[r2SCAN with HSE06 band edges] B3 BeTe, point defect Sb_Te, at the chemical potential limit most favorable to the defect (remark: further charges may be stable): formation energy with Fermi level at valence band top (charge +1) = 1.41 eV, formation energy with Fermi level at valence band top (charge 0) = 0.98 eV, formation energy with Fermi level at valence band top (charge -1) = 1.78 eV
[r²SCAN] Al2Se3 (Cc), self-trapped hole: trapping energy = 0.08 eV, level above valence band = 0.50 eV, distortion energy = 0.42 eV
[r2SCAN with HSE06 band edges] delta′-SrSiO3 (P21/c, No. 14), point defect P_Si, crystallographic site 4e at (0.45, 0.65, 0.12), synthesis conditions most favoring the defect: formation energy with Fermi level in mid gap = 0.40 eV
[r2SCAN+rVV10 with HSE06 band edges] I-Cu2WS4 (I-42m, No. 121), point defect Nb_W: unpaired electrons (charge 0) = 1, unpaired electrons (charge -1) = 0.00
[r²SCAN] AgNi(SO4)2 (P-1), (001) surface, ending in half a plane of Ag over O: moment within spheres of topmost atoms (Ag) = 0.23 μB, moment within spheres of topmost atoms (Ni) = 1.72 μB
[r²SCAN] AlRuO4 (001) surface (P21/c, No. 14), terminated by 2 O, with AlRu beneath, from the bulk band edges: ionization potential = 6.38 eV
[r2SCAN with HSE06 band edges] Ca3WO6 (R-3), C on O's site, site 18f at 0.03 0.19 0.4 (remark: further charges may be stable): transition level above valence band (+4/+2) = 2.27 eV, transition level below conduction band (+4/+2) = 2.60 eV, transition level above valence band (+2/+1) = 2.79 eV, transition level below conduction band (+2/+1) = 2.09 eV, transition level above valence band (+1/-1) = 3.40 eV, transition level below conduction band (+1/-1) = 1.47 eV
[r²SCAN] SrLaMgTaO6 (010) surface (Pc, No. 7), terminated by 2 O, with SrMgTaO beneath, from the bulk band edges: electron affinity = 2.05 eV
[r²SCAN] PuS (R-3m, No. 166): formation energy = -2.18 eV per atom [measured: PuS (Fm-3m): formation enthalpy = -105 kcal/mol, or -2.2766 eV/atom (298 K)]
[HSE06] Ag2Zr(SeO3)2F2 (Cmce, No. 64), point defect V_O, 16g (0.18, 0.07, 0.49) (remark: further charges may be stable): transition level above valence band (+2/+1) = 0.76 eV, transition level below conduction band (+2/+1) = 3.00 eV, transition level above valence band (+1/0) = 1.67 eV, transition level below conduction band (+1/0) = 2.09 eV
[r2SCAN+rVV10] RbNaS (P4/nmm, No. 129), small electron polaron (remark: no self-trapped carrier was found): trapping energy = 0.00 eV
[r2SCAN+rVV10] BiGeTe3 (10-12) surface (P-31m, No. 162), Te-terminated, with BiGe, Te, Te and Te beneath: surface energy = 0.41 J/m²
[HSE06] KGaBr4 (11-20) surface (R3c, No. 161), terminated by a half-occupied layer of Br, with a half-occupied layer of Br and K beneath, from the bulk band edges: ionization potential = 7.88 eV
[HSE06] Si, C migration by the interstitial mechanism, diamond-cubic, charge 0: migration barrier (in all three dimensions) = 0.75 eV
[r2SCAN+rVV10] hexagonal Na3Bi (0001) surface (P63/mmc, No. 194), Na-terminated, with NaBi beneath, from the bulk band edges: electron affinity = 2.63 eV
[r2SCAN+rVV10] Se2S (100) surface (C2, No. 5), Se-terminated, with S beneath: calculated gap at face = 1.45 eV